- Cs₆AuH₃Br₂ in C2/m: r2SCAN+rVV10 electron effective mass m* 0.65 m_e
- Pa₂N₃F in C2/m: r²SCAN electron effective mass m* 3.50 m_e
- Lu(OH)₂Cl in Pnma: r2SCAN+rVV10 electron effective mass m* 1.00 m_e
- CrVS4 in C2: r2SCAN+rVV10 electron effective mass m* 2.90 m_e
- RaAmO₃ in R3̄c: r²SCAN electron effective mass m* 3.10 m_e
- RbKLi₂Se₂ in P4mm: r2SCAN+rVV10 electron effective mass m* 0.30 m_e
- C₁₄H₁₇N₃O₂ in P1̄: r2SCAN+rVV10 electron effective mass m* 18.00 m_e
- tetragonal ADA (ADA): r²SCAN electron effective mass m* 0.54 m_e
- C₇H₉LiO₉S in P1̄: r2SCAN+rVV10 electron effective mass m* 9.40 m_e
- Na2HfI6 in R-3: r2SCAN+rVV10 electron effective mass m* 2.60 m_e
- Na(H₂S)(SeH) in C2/m: r2SCAN+rVV10 electron effective mass m* 0.45 m_e
- C₁₆H₉N₃O₂S₂ in P2₁: r2SCAN+rVV10 electron effective mass m* 7.00 m_e